Simulation summary

Q: What does PBE0-D3(BJ)//ωB97X-D3(BJ) give for the gas-phase dissociation VCl3(OEt) → VCl2(OEt) + Cl (remark: not checked against measurements)?
A: The bond dissociation energy at 0 K is 3.12 eV.